formula	space group	case	method	remark	surface energy per unit area [J m⁻²]
Pb₂SeTe(100) surface	I4₁/amd	9.4 Å film	DFT (LDA)	doubtful: it includes the strain energy of another functional's geometry	0.34